Simulation summary

monoclinic Ba2SiSe4 [P21/m] was studied in r²SCAN, where its net magnetic moment μ equals 0.00 μ_B/atom.
orthorhombic Ca2BiO2(AsO4) [Cmc21] was studied in r2SCAN0, where its net magnetic moment μ equals 0.00 μ_B/atom.
orthorhombic Er2Os2Al [Immm] was studied in r²SCAN (remark: 4f moments left out), where its net magnetic moment μ equals 0.00 μ_B/atom.
Within r²SCAN, monoclinic ZnSn3Nb2O9 [Cm] is found to have a net magnetic moment μ of 0.00 μ_B/atom.
tetragonal FeCo4Ni8 [I4/m] was studied in r²SCAN, where its net magnetic moment μ equals 1.24 μ_B/atom.
Within HSE, LiYF4 [I41/a] is found to have a net magnetic moment μ of 0.00 μ_B/atom.
tetragonal ThZn11 [I41/amd] was studied in r²SCAN, where its net magnetic moment μ equals 0.00 μ_B/atom.
cubic Ho3PbN [Pm-3m] was studied in r²SCAN (remark: 4f moments left out), where its net magnetic moment μ equals 0.00 μ_B/atom.
tetragonal MnCo5Al2 [I4/mmm] was studied in r²SCAN, where its net magnetic moment μ equals 1.28 μ_B/atom.
Within r²SCAN, rhombohedral ThHf4C5 [R-3m] is found to have a net magnetic moment μ of 0.00 μ_B/atom.
Within r²SCAN, rhombohedral In3GaO6 [R-3] is found to have a net magnetic moment μ of 0.00 μ_B/atom.
triclinic CuNbO3F [P-1] was studied in r2SCAN+rVV10, where its net magnetic moment μ equals 0.00 μ_B/atom.